Computed values

| Crystal | Symmetry | Case | Functional | net spin moment [Bohr magnetons per atom] |
|---|---|---|---|---|
| AlCo2Cu2Ir | Imm2, No. 44 | external pressure of 12 GPa | DFT (PBEsol) | 0.40 |
| Pu2O2S | P-3m1 | +2.4% uniaxial strain along [0001] | PBEsol+U+SOC | 1.86 |